Computed values

According to r²SCAN molecular dynamics, one impact of a neutral 4 eV Xe atom on clean Pt(111) surface (approach at 45° from perpendicular, extrapolated incoming path passing two first-layer Pt atoms at 1.31 and 1.61 Å, target temperature 0 K, depth increasing inward from the highest host atom) (remark: one trajectory, not a mean) has a substrate kinetic energy E_k at 1.3 fs of 0.00 eV, a substrate kinetic energy E_k at 27.2 fs of 0.00 eV, a substrate kinetic energy E_k at 53.6 fs of 0.00 eV, a substrate kinetic energy E_k at 80.1 fs of 0.00 eV, a substrate kinetic energy E_k at 107.4 fs of 0.02 eV and a substrate kinetic energy E_k at 137 fs of 0.20 eV. According to r²SCAN molecular dynamics, one impact of a neutral 25 eV F atom on clean W(110) surface (arriving at 90° to the surface plane, directed at a point 0.1 Å from the highest tungsten atom, line of approach 0.10 Å from top W and 1.48 Å from W 2.1 Å down from the top, target at 0 K, depths beneath the host's outermost atom, negative toward the vacuum) (remark: the pseudopotentials make the closest collision's repulsion too high; one trajectory, not a mean) has a substrate kinetic energy E_k at 23.2 fs of 7.22 eV, a substrate kinetic energy E_k at 63.8 fs of 3.27 eV and a substrate kinetic energy E_k at 147.8 fs of 3.28 eV.